DFT results

ordered Ag3In0.5Al0.5(11-20) surface (R-3, no. 148), thickness t = 7.6 Å; r2SCAN+SOC; DOS near E_F (about ±0.2 eV): 0.328 states/eV per atom
RbHgSbSe3(001) surface (P2_1/c, no. 14), thickness t = 12.6 Å; PBEsol+D3; electron affinity (EA): 2.62 eV
hexagonal zinc indium sulfide (P-3m1, no. 164), In-site Hg (6-fold site), 1 of 12 replaced; HSE06+D3(BJ) (remark: doubtful); calculated widest gap in the density of states around E_F: 0.691 eV; total magnetic moment per cell: 1 μB; vs expt.: undoped ZnIn2S4 (phase not stated): band gap = 2.96 eV (single crystal, 80 K, cathodoluminescence)
MgCd2Te3 (Cm, no. 8), neutral Cd vacancy (site 1 of 4), simulation box of 36 atoms; DD-RSH-CAM (remark: doubtful: the k-mesh, or the interpolation on it, may be too coarse); calculated widest gap in the density of states around E_F: 1.649 eV; total magnetic moment per cell: 2 μB; highest spin magnetic moment among all atomic sites: 0.311 μB
Ti5TaCo4(110) surface (P4/mmm, no. 123), thickness t = 6.3 Å; DFT-PBEsol; DOS near E_F (about ±0.2 eV): 0.909 states/eV per atom; spin polarization around the Fermi energy: -3.35 %; highest spin magnetic moment among all atomic sites: 0.172 μB
CoPt2(001) surface (Cmcm, no. 63), thickness t = 7.6 Å; DFT-r2SCAN; DOS near E_F (about ±0.2 eV): 0.894 states/eV per atom; spin polarization around the Fermi energy: -35.63 %; highest spin magnetic moment among all atomic sites: 2.229 μB
TaNb3Zn4 (I4mm); DFT-HSE06; DOS near E_F (about ±0.4 eV): 0.653 states/eV per atom; highest Γ-point phonon frequency of the simulation cell: 230.4 cm-1; energy of mixing ΔE_mix (reference states: TaZn and NbZn, both in space group P4/nmm): -0.877 meV per atom
TiNb2N3 (P-6m2, no. 187); r2SCAN+rVV10; DOS near E_F (about ±0.4 eV): 0.354 states/eV per atom